Formula & System & Functional & Remark & Thermochemical threshold energy at 0 K [eV] \\
\hline
gas-phase dissociative ionization e⁻ + MgH(NEtMe) → MgH⁺ + NEtMe + 2 e⁻ & - & CCSD(T)//ωB97X-D3(BJ) & not checked against measurements & 10.01 \\
gas-phase electron-impact dissociative ionization SnCl₃I + e⁻ → I⁺ + SnCl₃ + 2e⁻ & - & r2SCAN-D4//ωB97X-D3(BJ) & not checked against measurements & 12.71 \\
gas-phase dissociative ionization e⁻ + PhSH → Ph + SH⁺ + 2 e⁻ & parent molecule: benzenethiol & B2GP-PLYP-D3(BJ)//ωB97X-D3(BJ) & not checked against measurements & 13.99 \\
process SbI(g) + e⁻ → Sb⁺(g) + I(g) + 2e⁻ & - & PBE0-D3(BJ)//ωB97X-D3(BJ) & not checked against measurements; an atom's spin-orbit lowering may be too small & 10.92 \\
gas-phase electron-impact dissociative ionization e + Ru(C₂H₄)(CO)₂ → Ru(CO)₂⁺ + C₂H₄ + 2e & - & B2GP-PLYP-D3(BJ)//ωB97X-D3(BJ) & not checked against measurements & 9.47 \\
gas-phase dissociative ionization e⁻ + AlMe2(OAc) → AlMe2⁺ + OAc + 2 e⁻ & - & PBE0-D3(BJ)//ωB97X-D3(BJ) & not checked against measurements & 11.92 \\
gas-phase dissociative ionization e⁻ + SiMe3(NiPr2) → SiMe3⁺ + NiPr2 + 2 e⁻ & - & B2GP-PLYP-D3(BJ)//ωB97X-D3(BJ) & not checked against measurements & 10.08 \\
gas-phase dissociative ionization e⁻ + In(C5Me5)Me → InMe⁺ + C5Me5 + 2 e⁻ & - & B2GP-PLYP-D3(BJ)//ωB97X-D3(BJ) & not checked against measurements & 8.44 \\